[r2SCAN] O vacancy in the vicinity of the a-HfO2/a-La2O3 interface, within a-La2O3, 5.8 Å beyond interface 2, first shell of 4 La (remark: one site in one model; a lower electronic state wasn't relaxed; includes a wider rearrangement of the stack; not converged with the cell's size; a lower structure may be missing; the same calculation in HSE06 missed its lab check): effective Hubbard correlation energy U of the defect at charge +1 = 0.46 eV
[HISS] N vacancy in the vicinity of the a-Si3N4/a-Al2O3 interface, within a-Si3N4, 5.2 Å beyond interface 2, first shell of 3 Si (remark: one site in one model; the same calculation in HSE06 missed its lab check): effective Hubbard correlation energy U of the defect at charge +1 = 2.33 eV, effective Hubbard correlation energy U of the defect at charge 0 = -0.28 eV, effective Hubbard correlation energy U of the defect at charge -1 = 1.09 eV
[TASK] V_Al near the Al0.5Ga0.5N/GaN(0001) interface, with the Al0.5Ga0.5N pseudomorphic, 1.0 Å into the Al0.5Ga0.5N from interface 2, the N-face (000-1) of GaN against Al0.5Ga0.5N, site bonded to 4 N (remark: one site in one model; the defect moves or rebonds away from this site; a broken-symmetry spin state; the same calculation in HSE06 missed its lab check): effective Hubbard correlation energy U of the defect at charge +1 = 0.26 eV
[r2SCAN] vacant oxygen site near the boundary between the Al2O3 overlayer and indium-terminated InP(001), 0.1 Å into the amorphous Al2O3 from interface 1, the upper cation-terminated (001) face of InP against Al2O3, at a site bonded to 1 Al + 2 In (remark: one site in one model; includes a wider rearrangement of the stack; not converged with the cell's size; a charge may be bound only by the small cell; the same calculation in HSE06 missed its lab check): effective Hubbard correlation energy U of the defect at charge 0 = 1.45 eV
[r2SCAN] Si_i near the SiO2/Si3N4 interface, 6.6 Å from interface 2 on the amorphous Si3N4 side, 4 N neighbours at q = +4, 1 H, 2 N and 1 Si neighbours at q = -2 (remark: one site in one model; includes a wider rearrangement of the stack; its rebonding leaves an atom further out short of a bond; the defect moves or rebonds away from this site; not converged with the cell's size; the same calculation in HSE06 missed its lab check): effective Hubbard correlation energy U of the defect at charge +3 = -0.60 eV
[r2SCAN] H interstitial near the Al2SiO5/GaN(0001) interface, site in GaN, distance to interface 1 = 1.8 Å, GaN(0001) of Ga polarity next to Al2SiO5, q = +1: bound to 1 N, q = -1: bound to 1 Ga (remark: one site in one model; the H stays a proton, with its electrons on the stack's own atoms; its depth differs with its charge; the same calculation in HSE06 missed its lab check): effective Hubbard correlation energy U of the defect at charge 0 = -1.10 eV
[r2SCAN] nitrogen on the oxygen site near the Al2O3/Al0.25Ga0.75N(0001) interface, 0.7 Å into amorphous Al2O3 from interface 1, Ga face (0001) of Al0.25Ga0.75N against Al2O3, site bonded to 2 Al + 1 Ga (remark: one site in one model; a lower electronic state wasn't relaxed; the same calculation in HSE06 missed its lab check): effective Hubbard correlation energy U of the defect at charge +2 = 0.34 eV
[r2SCAN] V_Si near the interface of SiO2 on strain-relaxed Si0.5Ge0.5(001), 1.8 Å into the Si0.5Ge0.5 from interface 2, at a site bonded to 1 Ge + 1 O + 2 Si (remark: one site in one model; the defect moves or rebonds away from this site; includes a wider rearrangement of the stack; not converged with the cell's size; the same calculation in HSE06 missed its lab check): effective Hubbard correlation energy U of the defect at charge +1 = 0.21 eV, effective Hubbard correlation energy U of the defect at charge 0 = 0.28 eV
[HSE06 (relaxed in HSE06)] self-trapped holes (a peroxide at charge +2) in amorphous InGaZnO4 (cooled at 3 K/ps), on atoms within a few Å of an O site at the top of the valence band, originally bonded to Ga at 1.86 Å, Zn at 2.01 Å, Ga at 2.08 Å, Zn at 2.16 Å (remark: a learned potential made the glass; not checked against measurements, and a related check on crystals missed; one site in one model; includes a lasting rearrangement of the glass): defect correlation energy U_eff = -0.69 eV
[r2SCAN] interstitial oxygen near the interface between GeO2 and Ge(001), d = 1.2 Å into Ge from interface 1, 2-fold Ge coordination for q = 0, 2-fold for q = -2 (remark: one site in one model; its rebonding leaves an atom further out short of a bond; not converged with the cell's size; its depth differs with its charge; the same calculation in HSE06 missed its lab check): effective Hubbard correlation energy U of the defect at charge -1 = -0.92 eV
[HSE06] an N dangling bond (backed by two Si) near the interface of Si3N4 on GaN(1-100), 1.5 Å into the amorphous Si3N4 from interface 1 (remark: one site in one model; this method missed its lab check): effective Hubbard correlation energy U of the defect at charge 0 = 0.68 eV
[HSE06+D3(BJ)] interstitial O atom close to the interface of amorphous HfO2 with single-layer MoS2, 0.1 Å into the monolayer MoS2 from interface 1, bonded to 1 S at charge 0, bonded to 1 H + 1 Hf at charge -2 (remark: one site in one model; the defect moves or rebonds away from this site; this method missed its lab check): effective Hubbard correlation energy U of the defect at charge -1 = -0.93 eV